DFT results

| formula | system | functional | remark | log10 of the desorption rate constant in s⁻¹ (200 °C) | log10 of the desorption rate constant in s⁻¹ (300 °C) | log10 of the desorption rate constant in s⁻¹ (400 °C) |
|---|---|---|---|---|---|---|
| H2 adsorbed on Si-terminated Mo3Si(110) | - | detailed balance with unit sticking on r2SCAN+rVV10//rev-vdW-DF2 | the same calculation in rev-vdW-DF2 missed its lab check on binding energies | 10.9 | 11.6 | 12.0 |
| BH2OC(CH3)(CHC(CH3)(O)) adsorbed on Ru(10-15) | - | detailed balance with unit sticking on r2SCAN+rVV10//rev-vdW-DF2 | the same calculation in rev-vdW-DF2 missed its lab check on binding energies | -20.1 | -13.2 | -8.4 |
| cyclo[CH2CH2CH2CHCH] adsorbed on Si-terminated ZrSi2(021) (axes c < a < b) | - | detailed balance with unit sticking on optB88-vdW//rev-vdW-DF2 | the same calculation in rev-vdW-DF2 missed its lab check on binding energies | 4.9 | 7.2 | 8.8 |
| HI on the Si-terminated (10-12) surface of TaSi2 | - | detailed balance with unit sticking on r2SCAN+rVV10//rev-vdW-DF2 | the same calculation in rev-vdW-DF2 missed its lab check on binding energies | 11.4 | 12.0 | 12.3 |
| MoOBr adsorbed on Mo/N-terminated β-Mo2N(001) | - | detailed balance with unit sticking on optB88-vdW//rev-vdW-DF2 | the same calculation in rev-vdW-DF2 missed its lab check on binding energies | -43.1 | -32.3 | -24.8 |
| CH3CHO on the Al/Rh-terminated (110) surface of RhAl | - | detailed balance with unit sticking on r2SCAN+rVV10//rev-vdW-DF2 | the same calculation in rev-vdW-DF2 missed its lab check on binding energies | 5.9 | 8.0 | 9.4 |
| SiCl2 adsorbed on Rh(111) | - | detailed balance with unit sticking on optB88-vdW//rev-vdW-DF2 | the same calculation in rev-vdW-DF2 missed its lab check on binding energies | -17.8 | -11.8 | -7.6 |
| RhF4 adsorption on Si-terminated MnP-type RhSi(011), axes ordered b < a < c | - | detailed balance with unit sticking on rev-vdW-DF2 | this method missed its lab check on binding energies | -43.8 | -33.1 | -25.6 |
| Ir(acac)3 adsorbed on Al/Ir-terminated IrAl(110) | acac: acetylacetonate | detailed balance with unit sticking on r2SCAN+rVV10//rev-vdW-DF2 | the same calculation in rev-vdW-DF2 missed its lab check on binding energies | 5.2 | 8.1 | 10.1 |
| MoCl4 adsorbed on Si-terminated tetragonal MoSi2(112) | - | detailed balance with unit sticking on rev-vdW-DF2 | this method missed its lab check on binding energies | -10.2 | -5.4 | -2.0 |
| NiI2 adsorbed on Ni-terminated δ-Ni2Si(100) (axes b < a < c) | - | detailed balance with unit sticking on optB88-vdW//rev-vdW-DF2 | the same calculation in rev-vdW-DF2 missed its lab check on binding energies; some starts fell apart, so it may be short-lived | -29.8 | -21.6 | -15.8 |
| AlF3_ads on molybdenum (321) | - | detailed balance with unit sticking on optB88-vdW//rev-vdW-DF2 | the same calculation in rev-vdW-DF2 missed its lab check on binding energies | -11.2 | -6.4 | -3.1 |
| atomic F adsorbed on Si-terminated C49-TiSi2(021) (axes a < c < b) | - | detailed balance with unit sticking on r2SCAN+rVV10//rev-vdW-DF2 | the same calculation in rev-vdW-DF2 missed its lab check on binding energies | -39.5 | -30.1 | -23.4 |
| CuCl adsorbate on the aluminum-terminated (001) face of θ-CuAl2 | - | detailed balance with unit sticking on optB88-vdW//rev-vdW-DF2 | the same calculation in rev-vdW-DF2 missed its lab check on binding energies; some starts fell apart, so it may be short-lived | -18.9 | -12.8 | -8.6 |
| NH3 adsorbed on Ni/Si-terminated NiSi(010) (axes b < a < c) | - | detailed balance with unit sticking on RPBE//rev-vdW-DF2 | the same calculation in rev-vdW-DF2 missed its lab check on binding energies | 10.6 | 11.4 | 12.1 |
| Al(C2H5)2Br on the Al/Sc-terminated (111) surface of Al3Sc | - | detailed balance with unit sticking on rev-vdW-DF2 | this method missed its lab check on binding energies; some starts fell apart, so it may be short-lived | -0.6 | 2.5 | 4.6 |